Computed values

gaseous CCl⁺, singlet, cation of: chloromethylidyne radical | ωB97X-D3(BJ) | carbon–chlorine distance: 1.531 angstrom
gaseous CCl2Br⁺, singlet, cation of: bromodichloromethyl radical | ωB97X-D3(BJ) | central atom–ligand distance d(C–Cl): 1.640 angstrom | carbon–bromine distance: 1.801 angstrom | Br–C–Cl interatomic angle: 120 ° | angle between two C–Cl bonds: 120 °
gaseous CClI3⁻, doublet, anion of: chlorotriiodomethane | ωB97X-D3(BJ) | carbon–chlorine distance: 1.759 angstrom | shortest C–I bond length (central atom to ligand): 2.130 angstrom | largest C–I separation between centre and ligand: 2.709 angstrom | smallest ∠(Cl–C–I): 109 ° | θ_max(Cl–C–I): 110 ° | I-C-I bond angle (min.): 109 °
gaseous CCl, name: chloromethylidyne radical | ωB97X-D3(BJ) | carbon–chlorine distance: 1.644 angstrom
product complex of the gas-phase reaction WCl5 + Si(OCH3)(OSiH3)3 → W(OSi(OSiH3)3)Cl4 + CH3Cl, doublet; second reactant: a molecular model of a methoxy group; surface modeled: silica | ωB97X-D3(BJ) | carbon–chlorine distance for the bond that the reaction forms: 1.78 angstrom | Mayer bond index of the C-Cl bond that the reaction creates: 0.92
gaseous ClCN, name: cyanogen chloride | ωB97X-D3(BJ) | carbon–chlorine distance: 1.631 angstrom | carbon–nitrogen distance: 1.150 angstrom | Cl–C–N interatomic angle: 180 °
gaseous CClI3, name: chlorotriiodomethane | ωB97X-D3(BJ) | carbon–chlorine distance: 1.756 angstrom | central atom–ligand distance d(C–I): 2.123 angstrom | Cl–C–I interatomic angle: 110 ° | angle between two C–I bonds: 109 °
gaseous CCl4 | PBE0-D3(BJ) | coordination bond length C-Cl, central atom to ligand: 1.763 angstrom | IAO charge on the central C: 0.01 e | net atomic charge of the central carbon atom by Bader partitioning: 0.51 e
the transition state of the gas-phase reaction SiCl3(CH2CH2CH3) + Si(OCH3)(OSiH3)3 → Si(OSiH3)3(OSiCl2(CH2CH2CH3)) + CH3Cl, singlet path; second reactant: a molecular model of a methoxy group; surface modeled: silica | ωB97X-D3(BJ) | length of the developing carbon–chlorine bond: 2.61 angstrom | C–Cl Mayer bond order (forming bond): 0.40
gaseous CCl3I, name: trichloroiodomethane | ωB97X-D3(BJ) | central atom–ligand distance d(C–Cl): 1.759 angstrom | carbon–iodine distance: 2.133 angstrom | angle between two C–Cl bonds: 110 ° | Cl–C–I interatomic angle: 109 °
gaseous CClI3⁺, doublet, rearranged, cation of: chlorotriiodomethane | ωB97X-D3(BJ) | carbon–chlorine distance: 1.717 angstrom | smallest C–I separation: 2.093 angstrom
gas-phase reaction of CuCl with CH3 to give atomic copper and CH3Cl | ωB97X-D3(BJ) | new C–Cl bond length in the second product: 1.77 angstrom | Mayer bond order of the new C-Cl bond in the second product: 0.97 | q_Hirshfeld(C) in product 2: -0.08 e